r2SCAN+U predicts that PdF2-type cobalt difluoride has a D_calc of 5.00 g cm⁻³ and a formation energy with respect to competing phases of 25 meV/atom. In the lab, CoF2 (tetragonal, P42/mnm) shows a density of 4.46 g/cm³.

DFT (r2SCAN) predicts that Ca₂Mn₃Nb₂O₁₂ (calcium manganese niobium oxide) [R3] has a D_calc of 4.57 g cm⁻³, a formation energy with respect to competing phases of 42 meV/atom and a cohesion energy of 5.89 eV per atom.

r2SCAN+rVV10 predicts that Ti2WB2C2 [P-6m2] has a D_calc of 8.16 g cm⁻³, a formation energy with respect to competing phases of 104 meV/atom, a cohesion energy of 7.35 eV per atom and an electronic DOS g(E_F) of 0.54 per eV per atom.

r2SCAN+rVV10 predicts that K3LiS2 [R32] has a D_calc of 1.73 g cm⁻³, a formation energy with respect to competing phases of 185 meV/atom and a cohesion energy of 2.93 eV per atom.